DFT results

Calculations on an isolated S solute atom in cubic antiperovskite Ba₃SnO with r2SCAN+rVV10 (remark: it replaces O) yield a heat of solution at saturation of 1.12 eV, a change of volume of 43.4 Å³ per solute atom and a strongest binding with a neighbouring vacancy of 0.02 eV.
Calculations on a neutral Te vacancy in Bi8Te9 (R-3m) (site 6c at 0 0 0.06, Te-rich) with r2SCAN+rVV10 yield a formation energy of 1.81 eV.
With r2SCAN+rVV10 with HSE06 band edges, we obtain for a C substitutional on Sb in Al₂SbAs (I4̄2d, no. 122) a transition level above valence band (0/-1) of 0.04 eV and a transition level below conduction band (0/-1) of 1.79 eV.
Calculations on monoclinic Pt₃Si(111̄) surface (terminated by Pt over PtSi) with DFT-r2SCAN yield a surface energy of 1.59 J/m².
With r2SCAN+rVV10, we obtain for Co₂TaTe₂ (Pnma, no. 62) an exfoliation energy of 23.5 meV/Å², an exfoliation energy of 51 meV/atom, a layer states at Fermi level of 0.29 per eV per atom, a layer work function of 4.39 eV and a layer thickness between outermost nuclei of 5.86 Å.
With r2SCAN+U, we obtain for the (101) surface of BaCo2V2O8 (I41/acd) (ending in O (out of CoO2) over CoO (out of CoO2) and O) a tensile surface stress averaged over directions of 0.7 N/m.
Calculations on the Ta-Ga pair (Ta_Hf–Ga_Hf) in HfZrO₄ (Pc, no. 7) (ordered alloy phase) with PBE0 yield a metastable transition level above valence band (-2/-3) of 5.67 eV.
Calculations on SrRu₂O₆(0001) surface (P6₃/mcm, no. 193) (terminated by half a layer of Sr over 3 O) with DFT-r2SCAN yield a surface energy of 0.87 J/m².